{"formula": "dangling bond on an As atom bonded to one Al, one Ga and one In, near the interface of Al2O3 with As-terminated In0.5Ga0.5As(001)", "case": "1.0 Å into the In0.5Ga0.5As from interface 2, the lower As-terminated (001) face of In0.5Ga0.5As against Al2O3, total charge 0, reaction: As-H + HF → As-F + H2", "xc": "r²SCAN", "remark": "one path at one site in one model; an end point may not be fully relaxed; more than one step, with one saddle converged; the path dips below its start; not checked against measurements", "Ea,fwd [eV]": 0.98}
{"formula": "non-defect Zn-O bond near the interface of a-InGaZn4O7 covered by a-Al2O3", "case": "0.2 Å into the amorphous Al2O3 from interface 1, total charge 0, reaction: among the atoms of Zn-O + HF, a step that breaks Zn-O, O-H, O-Al, Al-O, Al-O, Al-O, Al-O and F-H and forms Ga-O, O-Al, O-Al, O-Al, Al-O, Al-F, Al-O, Al-O, Al-O, Al-F, Al-O and O-H", "xc": "HISS", "remark": "one path at one site in one model; a more direct path may be much lower; an end point may not be fully relaxed; may include a change elsewhere in the stack; more than one step, with one saddle converged; the path dips below its start; not checked against measurements", "Ea,fwd [eV]": 0.21}
{"formula": "near-interface Ga dangling bond with three N back-bonds at Al2O3/Al0.25Ga0.75N(0001)", "case": "0.9 Å into the Al0.25Ga0.75N from interface 1, the Ga face, (0001), of Al0.25Ga0.75N against Al2O3, total charge 0, reaction: Ga-H + HF → Ga-F + H2", "xc": "r²SCAN+rVV10", "remark": "one path at one site in one model; an end point may not be fully relaxed; not checked against measurements", "Ea,fwd [eV]": 0.25}
{"formula": "Si dangling-bond defect of the Si_2O≡Si type near the interface of HfSiO4 on Si(001)", "case": "0.7 Å into the Si from interface 1, the upper (001) face of Si against HfSiO4, total charge 0, reaction: Si• + H2 → Si-H + H", "xc": "HSE06", "remark": "one path at one site in one model; the released atom ends up bonded, not free; this method missed its lab check", "Ea,fwd [eV]": 0.68}
{"formula": "N vacancy in the interfacial region of the h-BN/ML-MoS2 stack", "case": "1.8 Å into the h-BN from interface 1, total charge +1, reaction: the N vacancy + H2 → 2 H on its cations", "xc": "HSE06+D3(BJ)", "remark": "one path at one site in one model; an end point may not be fully relaxed; may include a change elsewhere in the stack; not checked against measurements", "Ea,fwd [eV]": 0.10, "backward barrier [eV]": 2.04, "energy of the final state relative to the initial state [eV]": -1.94}
{"formula": "an S vacancy near the interface of amorphous HfO2 on monolayer WS2", "case": "1.5 Å into the monolayer WS2 from interface 1, total charge 0, reaction: the S vacancy + H2 → 2 H on its cations", "xc": "HISS", "remark": "one path at one site in one model; a lower spin state wasn't relaxed; not checked against measurements", "Ea,fwd [eV]": 0.58, "backward barrier [eV]": 1.28}
{"formula": "silicon dangling bond with two N neighbors and one O neighbor, near the interface between Si(001) and Si2N2O", "case": "3.4 Å into the amorphous Si2N2O from interface 2, total charge 0, reaction: Si-H + H′2 → Si-H′ + HH′", "xc": "HSE06", "remark": "one path at one site in one model; not checked against measurements", "Ea,fwd [eV]": 2.41, "backward barrier [eV]": 2.41, "energy of the final state relative to the initial state [eV]": 0.00}
{"formula": "O vacancy near the interface of an amorphous SiO2 layer on a MoS2 monolayer", "case": "2.5 Å into the amorphous SiO2 from interface 1, total charge 0, reaction: Si-Si + HF → Si-F + H-Si", "xc": "HISS", "remark": "one path at one site in one model; not checked against measurements", "Ea,fwd [eV]": 1.16, "backward barrier [eV]": 4.01, "energy of the final state relative to the initial state [eV]": -2.85}
{"formula": "Si4O5N2 on Si(001)", "case": "Si dangling bond (backed by three Si, a model of the Pb1 centre) near the interface, 1.0 Å into the Si from interface 2, total charge 0, reaction: Si-H → bare Si + H on a nearby anion", "xc": "HSE06", "remark": "one path at one site in one model; this method missed its lab check", "Ea,fwd [eV]": 1.93, "backward barrier [eV]": 0.05, "energy of the final state relative to the initial state [eV]": 1.88}
{"formula": "a regular As-As bond near the interface of Al2O3 on As-terminated GaAs(001)", "case": "1.0 Å into the GaAs from interface 1, the upper As-terminated (001) face of GaAs against Al2O3, total charge 0, reaction: As-As + H2 → As-H + H-As", "xc": "HISS", "remark": "one path at one site in one model; not checked against measurements", "Ea,fwd [eV]": 1.58, "backward barrier [eV]": 1.14, "energy of the final state relative to the initial state [eV]": 0.45}
{"formula": "a regular O atom near the interface of amorphous SiO2 on amorphous InGaZnO4 (model 2)", "case": "1.2 Å into the amorphous InGaZnO4 from interface 1, total charge +1, reaction: O-H → H on another O, sought towards the channel's middle", "xc": "r²SCAN", "remark": "one path at one site in one model; not checked against measurements", "Ea,fwd [eV]": 0.04, "backward barrier [eV]": 0.04, "energy of the final state relative to the initial state [eV]": 0.00}
{"formula": "an O vacancy near the interface of SiO2 on Si0.75Ge0.25(001) strained to Si", "case": "0.9 Å into the Si0.75Ge0.25 from interface 1, total charge 0, reaction: Si-Si + H2O → Si-OH + H-Si", "xc": "r²SCAN+rVV10", "remark": "one path at one site in one model; not checked against measurements", "Ea,fwd [eV]": 0.96, "backward barrier [eV]": 1.61, "energy of the final state relative to the initial state [eV]": -0.64}
{"formula": "regular carbon-carbon bond close to the polar-face 4H-SiC/SiO2 interface in model 4", "case": "1.1 Å into the 4H-SiC from interface 1, the Si face, (0001), of 4H-SiC against SiO2, total charge 0, reaction: C-C + H2O → C-OH + H-C", "xc": "r²SCAN+rVV10", "remark": "one path at one site in one model; not checked against measurements", "Ea,fwd [eV]": 3.36, "backward barrier [eV]": 1.68, "energy of the final state relative to the initial state [eV]": 1.68}
{"formula": "regular network O atom close to the interface of amorphous Al2O3 on amorphous InGaZnO4", "case": "1.4 Å into the amorphous Al2O3 from interface 2, total charge +1, reaction: among the atoms of O-H, a step that breaks In-O, In-O, In-O, Zn-O, O-Al, O-H, Al-O and Al-O and forms In-O, In-O, In-O, O-Al, O-Al and O-H", "xc": "HSE06", "remark": "one path at one site in one model; a more direct path may be much lower; may include a change elsewhere in the stack; not checked against measurements", "Ea,fwd [eV]": 1.93}
{"formula": "a regular Al-O bond near the interface of amorphous HfO2 on amorphous Al2O3", "case": "0.3 Å into the amorphous Al2O3 from interface 2, total charge 0, reaction: Al-O + H2O → Al-OH + H-O", "xc": "HISS", "remark": "one path at one site in one model; not checked against measurements", "Ea,fwd [eV]": 0.83, "backward barrier [eV]": 0.12, "energy of the final state relative to the initial state [eV]": 0.71}
{"formula": "•Si≡(Ge,O,Si) dangling bond near the interface of the HfO2/SiO2/Si0.75Ge0.25(001) stack with the Si0.75Ge0.25 strained to Si", "case": "0.6 Å into the Si0.75Ge0.25 from interface 1, the upper (001) face of Si0.75Ge0.25 against SiO2, total charge 0, reaction: Si• + H2 → Si-H + H", "xc": "HSE06", "remark": "one path at one site in one model; the released atom ends up bonded, not free; this method missed its lab check", "Ea,fwd [eV]": 0.86, "backward barrier [eV]": 0.85, "energy of the final state relative to the initial state [eV]": 0.01}